DFT results

With DFT (PBEsol), we obtain for neutral V_S (site 2 of 4) in CdHgSSe (Cm) (32-atom cell, chemical potentials of the pure elements) a formation energy of 1.70 eV. With HSEsol, we obtain for neutral V_Ta in Ta2NbO6 (P4_2/mnm) (36 atoms per supercell) a mean density of states in a window of roughly ±0.4 eV centred on E_F of 0.173 states/eV per atom. With HSE06 hybrid DFT, we obtain for a (110) film of V4WRu (ca. 8 Å thick, outermost ruthenium exchanged for osmium) a theoretical VBM–CBM gap of 0.00 eV. With DFT (PBEsol), we obtain for a (010)-oriented BaCu2Si surface (Pmmn) (film thickness 13.1 Å) a theoretical VBM–CBM gap of 0.00 eV. Calculations on Pt2Ni8Ga (C2/m) with DFT (PBEsol) yield a mean density of states in a window of roughly ±0.4 eV centred on E_F of 1.415 states/eV per atom, a spin polarisation near the Fermi level of -31.99 % and a largest atomic spin magnetic moment of 0.466 μB. Calculations on a (100)-oriented Fr2MgF4 surface (I4/mmm) (film thickness 6.3 Å) with HISS yield a conduction band minimum below the vacuum level of 1.41 eV. With DFT (PBEsol), we obtain for Pd2AgSn (Fm-3m) a formation energy per atom of -0.41 eV/atom. Calculations on Hf substituting for Zr (14-fold site) in ZrCoSi2 (Immm) (1 in 8) with r2SCAN meta-GGA yield a cell parameter a of 3.855 Å, a unit-cell edge length b of 8.099 Å, a cell length c of 14.88 Å, a ⟨d_NN⟩ (dopant site, 14-fold coordination) of 3.002 Å and a ΔV_atom/V_atom of -0.215 %.